DFT results

AuAlSnSe₄ [I4̄, no. 82] was studied in HISS, where its lowest optical phonon at the zone centre (negative if imaginary) equals 28.41 cm⁻¹.
Within DFT-PBEsol, SrBiFeSnO₆ [R3, no. 146] (remark: not the ground state) is found to have a lowest optical phonon at the zone centre (negative if imaginary) of 99.55 cm⁻¹.
Within DFT-PBEsol, Sc3Ni2Cu [P-3m1] is found to have a lowest optical phonon at the zone centre (negative if imaginary) of 74.89 cm⁻¹.
Within DFT-PBEsol, BaGa2HfO6 [R-3] is found to have a lowest optical phonon at the zone centre (negative if imaginary) of 72.36 cm⁻¹, a mean electronic relative permittivity of 3.627, a long-wavelength refractive index (mean over directions) of 1.905 and a birefringence (extraordinary less ordinary index) of -0.174.
Within PET-MAD-S 1.6+D3(BJ) (machine-learned potential), KNaLiAg₃P₂ [R3m, no. 160] is found to have a lowest optical phonon at the zone centre (negative if imaginary) of 35.22 cm⁻¹.
Within PET-OMat-S (machine-learned potential), Fe₄Mn₃Ni [Pmmm, no. 47] is found to have a lowest optical phonon at the zone centre (negative if imaginary) of 65.49 cm⁻¹.
AgSi2As3 [Cc] was studied in PET-OMat-S (machine-learned potential), where its lowest optical phonon at the zone centre (negative if imaginary) equals 36.92 cm⁻¹.
Within PET-OMAD-S (machine-learned potential), Rb₂TaSBr₅ [I4mm, no. 107] is found to have a lowest optical phonon at the zone centre (negative if imaginary) of 13.99 cm⁻¹.
Lu₂CuO₄ [I4/mmm, no. 139] was studied in MACE-MPA-0 (machine-learned potential), where its lowest optical phonon at the zone centre (negative if imaginary) equals 41.83 cm⁻¹.
NbAg4 [I4/m] was studied in DFT-PBEsol, where its lowest optical phonon at the zone centre (negative if imaginary) equals 118.5 cm⁻¹.
Within SevenNet-0 (machine-learned potential), CsScTe₂ [P6₃/mmc, no. 194] is found to have a lowest optical phonon at the zone centre (negative if imaginary) of 20.33 cm⁻¹.
Within DFT-PBEsol, Ba₄CoAu [C2/m, no. 12] is found to have a lowest optical phonon at the zone centre (negative if imaginary) of 32.37 cm⁻¹.
VPdS₂ [P6̄m2, no. 187] was studied in MACE-MPA-0 (machine-learned potential), where its lowest optical phonon at the zone centre (negative if imaginary) equals 72.13 cm⁻¹.
Ag₄Cu₃Al [I4/mmm, no. 139] was studied in DFT-PBEsol, where its lowest optical phonon at the zone centre (negative if imaginary) equals 89.27 cm⁻¹.
Ca₄PdSe₆ [R3̄c, no. 167] was studied in DFT-PBEsol, where its lowest optical phonon at the zone centre (negative if imaginary) equals 23.98 cm⁻¹.
Within PET-OMAD-S (machine-learned potential), a sheet of Ge2SeTe (+1.5% biaxial strain in its plane) is found to have a lowest optical phonon at the zone centre (negative if imaginary) of 64.33 cm⁻¹.
Within rVV10, TiPtS₂Se₂ [P3̄m1, no. 164] is found to have a lowest optical phonon at the zone centre (negative if imaginary) of 33.82 cm⁻¹.
LaMoO₄ [I4₁/amd, no. 141] was studied in MACE-MPA-0 (machine-learned potential), where its lowest optical phonon at the zone centre (negative if imaginary) equals 62.00 cm⁻¹.
Within PET-OMat-S+D3(BJ) (machine-learned potential), SbAlBr₆ [C2/m, no. 12] is found to have a lowest optical phonon at the zone centre (negative if imaginary) of 19.82 cm⁻¹.
Within hybrid DFT (HSE06), Ru₃PtAl₄ [Pmmm, no. 47] is found to have a lowest optical phonon at the zone centre (negative if imaginary) of 98.25 cm⁻¹.
MnCo₄Ni₄ [I4/mmm, no. 139] was studied in MACE-MPA-0 (machine-learned potential), where its lowest optical phonon at the zone centre (negative if imaginary) equals 146.8 cm⁻¹.
Within SevenNet-0 (machine-learned potential), Hf3Cu [P4/mmm] is found to have a lowest optical phonon at the zone centre (negative if imaginary) of 74.29 cm⁻¹.
Within SevenNet-l3i5 (machine-learned potential), ScPdGa [P6̄m2, no. 187] is found to have a lowest optical phonon at the zone centre (negative if imaginary) of 87.53 cm⁻¹.
Cr₃Hf₂Ta₃C₈ [P2/m, no. 10] was studied in DFT-PBEsol, where its lowest optical phonon at the zone centre (negative if imaginary) equals 61.10 cm⁻¹.
Within Stillinger-Weber (force field), ZnHg2S2Se [Cmc21] is found to have a lowest optical phonon at the zone centre (negative if imaginary) of 59.28 cm⁻¹.
VNbTaO6 [P42nm] was studied in SevenNet-l3i5 (machine-learned potential) (remark: not the ground state), where its lowest optical phonon at the zone centre (negative if imaginary) equals 38.02 cm⁻¹.
Within DFT-PBEsol, a 2D slab of ZrSiTe (zirconium silicon telluride) (+3% uniaxial strain along a shortest lattice vector, other dimensions held) is found to have a lowest optical phonon at the zone centre (negative if imaginary) of 64.69 cm⁻¹.
Cs₂CdAsH [P2₁/m, no. 11] was studied in PET-OMat-S (machine-learned potential), where its lowest optical phonon at the zone centre (negative if imaginary) equals 29.86 cm⁻¹.
Within r2SCAN+D3(BJ), C₃H₆S [P2₁/c, no. 14] (at 1.5 GPa) is found to have a lowest optical phonon at the zone centre (negative if imaginary) of 50.76 cm⁻¹.
Within DFT-PBEsol, CdCN2 [I-42d] (on the lattice of ZnCN2) is found to have a lowest optical phonon at the zone centre (negative if imaginary) of -81.69 cm⁻¹, a mean electronic relative permittivity of 4.300, a long-wavelength refractive index (mean over directions) of 2.074 and a birefringence (extraordinary less ordinary index) of 0.378.
Hg₂PoTe [P4/mmm, no. 123] (+2% uniaxial strain along [110]) was studied in hybrid DFT (HSE06), where its lowest optical phonon at the zone centre (negative if imaginary) equals 14.77 cm⁻¹.
Ta₄Os [I4/m, no. 87] was studied in DFT-PBEsol, where its lowest optical phonon at the zone centre (negative if imaginary) equals 121.6 cm⁻¹.